Simulation summary

| formula | symmetry | case | theory | DOS within ~0.2 eV of EF [states/eV per atom] | elastic strain energy [meV per atom] | average of the two in-plane principal stresses (tension taken as positive) [GPa] |
|---|---|---|---|---|---|---|
| Nb2AsP | Imm2 | -2.25% biaxial strain in the (001) plane, other dimensions held | DFT-PBEsol | 0.171 | 26.02 | -11.69 |